Simulation summary

PtBi₂ (I4/mmm) | WC (remark: doubtful: it includes the strain energy of another functional's geometry) | formation energy: -0.13 eV/atom
ZrTiSi₂ (Pmc2₁) | GGA-PBE | formation energy: -0.82 eV/atom
Ti₄PdPt₃Si₄ (P4̄3m) | AM05 (remark: doubtful: it includes the strain energy of another functional's geometry) | formation energy: -0.88 eV/atom
Au₅Bi (R32) | PET-OMat-S (machine-learned potential) | formation energy: 0.03 eV/atom
Mg₂Zr₃O₈ (P6₃mc) | MACE-MPA-0 (machine-learned potential) | formation energy: -3.20 eV/atom
Mo₃VS₂Te₆ (Pmm2) | DFT-LDA (remark: doubtful: it includes the strain energy of another functional's geometry) | formation energy: -0.45 eV/atom
Zr₃Si₃N₈ (Pm) | DFT-LDA (remark: doubtful: it includes the strain energy of another functional's geometry) | formation energy: -1.45 eV/atom
GaAlN₂ (P3m1) | DFT-LDA (remark: doubtful: it includes the strain energy of another functional's geometry) | formation energy: -1.27 eV/atom